Crystal & Symmetry & Method & Remark & Result \\
\hline
La$_{2}$ScNi$_{2}$PtC$_{4}$ & Cm & r²SCAN & - & density 7.57 g/cm³; cohesive energy 6.22 eV/atom; states at Fermi level 0.462 per eV per atom \\
La$_{3}$O$_{4}$ & C2/m & r²SCAN & - & density 6.27 g/cm³; energy above competing phases 30 meV/atom; cohesive energy 6.79 eV/atom \\
Cd$_{2}$(SeO$_{3}$)(SeO$_{4}$) & Cm & r2SCANh & - & calculated band gap 3.43 eV \\
Y$_{8}$MnFe$_{4}$Sc$_{2}$GaO$_{24}$ & P2$_{1}$/c & r²SCAN & - & bulk modulus 187 GPa \\
Na$_{2}$CrReO$_{6}$ & P2$_{1}$/c & r2SCAN+U & - & bulk modulus 142 GPa \\
GaRhF$_{6}$ & P2$_{1}$/c & r²SCAN & - & density 4.98 g/cm³; energy above competing phases 34 meV/atom; cohesive energy 4.02 eV/atom \\
cubic perovskite RbVF$_{3}$ & - & r2SCAN+U & - & shear modulus 41 GPa; Young's modulus 104 GPa \\
Co$_{2}$Be$_{2}$H & P4/mmm & r²SCAN & - & net magnetic moment 0.00 μB/atom \\
InAl3Bi4 & P-43m & r2SCAN+rVV10 & - & volume 33.3 Å³/atom \\
Hg$_{4}$SiO$_{4}$ & C2/c & r2SCAN+rVV10 & - & density 10.00 g/cm³; energy above competing phases 47 meV/atom; cohesive energy 3.33 eV/atom \\
CoMnSe$_{3}$ & P6$_{3}$22 & r2SCAN+rVV10 & the magnetic order is undecided & largest atomic moment 3.92 μB; magnetisation 0.49 T; size of the spin polarisation at Fermi level 89 %; lead of parallel spins over the best other order 43 meV per magnetic atom \\
NbTcO$_{4}$ & I4$_{1}$md & r²SCAN & - & largest atomic moment 1.03 μB; magnetisation 0.00 T \\
NiWSiO$_{6}$ & P1 & r2SCAN+U & - & density 5.88 g/cm³; energy above competing phases 27 meV/atom \\
B$_{18}$K$_{5}$RbSi$_{6}$ & P$\bar{3}$m1 & r²SCAN & - & net magnetic moment 0.00 μB/atom \\
GeO & P21/c & r2SCAN+rVV10 & - & volume 15.3 Å³/atom \\
V$_{3}$CoNi$_{2}$Si$_{3}$ & Amm2 & GGA-PBEsol & - & formation energy -0.61 eV/atom \\